Calculated properties

ordered TaGa0.75Al0.25 [Pmm2, No. 25] | PET-OMat-S (machine-learned potential) | formation energy -0.17 eV atom⁻¹
PdCu2F5 [C2/m, No. 12] | vdW-DF-cx (remark: doubtful: it includes the strain energy of another functional's geometry) | formation energy -1.14 eV atom⁻¹
AuCuSnTe3 [P21/m, No. 11] | SOGGA | formation energy -0.10 eV atom⁻¹
BaAuSeF [P4/nmm, No. 129] | SevenNet-0 (machine-learned potential) | formation energy -1.89 eV atom⁻¹